Simulation summary

PBEsol+DMFT gives the (110) surface of Fe2CoGe (space group F-43m) (8.0 Å film) a largest screened d-shell local moment in the paramagnetic phase of 2.559 Bohr magnetons and a largest instantaneous d-shell moment m_inst of 2.767 Bohr magnetons.
DFT (r2SCAN) predicts that the Hg_Al defect (site 3 of 3) in triclinic ordered In0.2Ga0.2Al0.6Sb (space group P1) (1 in 9) has a length of lattice vector a of 4.418 Å, a b of 6.263 Å, a c of 11.72 Å, an average distance from the dopant site to its 4 nearest neighbors of 2.780 Å and a relative variation of the volume per atom of 0.681 %.
TASK predicts that the (110) surface plane of tetragonal NaAuC2 (space group P4/mmm) (10.5 Å film) has an E_vac − E_VBM of 5.5 eV.
r²SCAN+SOC predicts that the (10-11) surface of Sr2CN2F2 (space group P-3m1) (9.6 Å film) has an E_vac − E_VBM of 4.8 eV.
DFT (r2SCAN) predicts that a (001)-cut slab of HfVO4 (about 10 Å thick ({110} on the underlying tetragonal axes), with S for the outermost O) has a density of states within about 0.2 eV of the Fermi energy of 0.178 states/eV per atom, a DOS spin polarization near EF of 75.00 % and a highest spin moment of any atom of 1.704 Bohr magnetons.
DFT-PBEsol gives a (100)-cut slab of BaNiO2 (about 14 Å thick, with Se for the outermost O) an average nearest-neighbour interatomic distance of 2.114 Å, a thickness t measured between outermost atomic centres of 14.91 Å and a nearest-neighbour separation between a substitutional atom and the host film of 2.266 Å.
hybrid DFT (HSE06) predicts that the (100) surface plane of orthorhombic PtAu (space group Cmmm) (8.3 Å film) (remark: doubtful) has a density of states within about 0.2 eV of the Fermi energy of 0.509 states/eV per atom.
DFT-PBEsol gives the (001) surface plane of tetragonal ordered Ta0.5Nb0.5C (space group I41/amd) (6.7 Å film) a density of states within about 0.2 eV of the Fermi energy of 0.385 states/eV per atom.